| Compound | Symmetry | Case | Theory | Workfunction [eV] |
|---|---|---|---|---|
| Ag4Cu3F10 | I4/mmm | (001) surface, ending in F over Ag | r2SCAN meta-GGA | 5.0 |
| AsS₅Sc₇ | Cmcm | (130) surface, ScAs (out of Sc₃As) termination above 2 Sc (out of Sc₃As) and 2 S | r2SCAN meta-GGA | 2.9 |
| B₂Co₂Er | I4/mmm | (001) surface, B termination above 2 Co | r2SCAN meta-GGA | 5.5 |
| AlMn | Pmma | (100) surface, AlMn termination above AlMn | r2SCAN meta-GGA | 4.7 |
| Fe3Co4Ge | P4/mmm | (100) surface, ending in Fe2Co2 over FeCo2Ge | r2SCAN meta-GGA | 5.0 |
| Al₂Ca₅In | I4/mcm | (101) surface, Ca termination above In | r2SCAN meta-GGA | 2.9 |
| NaZn13-type Cu₁₃La | - | (100) surface, 2 Cu termination above 2 Cu and 5 Cu | r2SCAN meta-GGA | 4.3 |
| Al₆PtZn₂ | Immm | (001) surface, ZnAl₂ termination above PtAl₂ | r2SCAN meta-GGA | 4.5 |